DFT results

At the transition-state theory on HSE06-D3(BJ)//r²SCAN+rVV10 level, the reaction N-Ta(NMe2)4* + NH3 → N-Ta(NH2)(NMe2)3* + HNMe2 (co-reactant's ligand exchange; following N-H* + Ta(NMe2)5 → N-Ta(NMe2)4* + HNMe2; the grafted Ta is bonded to one NH of the surface) on β-Si3N4 (0001) surface with NH2 and NH densities of 6.0 and 6.0 nm⁻², respectively (slab model with a 1.50 nm² lateral cell) (remark: r2SCAN+rVV10 missed its lab check on barriers) shows a log10 of the number of barrier crossings per second per free site from the gas at 1 Torr, 100 °C of -6.6, a log10 of the number of barrier crossings per second per free site from the gas at 1 Torr, 200 °C of -4.9, a log10 of the number of barrier crossings per second per free site from the gas at 1 Torr, 300 °C of -3.7, a log10 of the number of barrier crossings per second per free site from the gas at 1 Torr, 400 °C of -2.9, a log10(k/s⁻¹) from the adsorbed state at 100 °C of -0.8 and a log10(k/s⁻¹) from the adsorbed state at 200 °C of 1.7.
According to binary-encounter-Bethe (BEB) theory on Hartree-Fock orbitals with an ωB97M-V threshold, gaseous Ir(Me-amd)(C2H4)2 (name: (N,N'-dimethylacetamidinato)bis(ethylene)iridium) (remark: not checked against measurements; Hartree-Fock's electronic state may differ from DFT's) has a peak value of the total electron ionisation cross-section Q_ion of 31.6 Å² and an E(σ_max) for electron-impact ionization of 74 eV.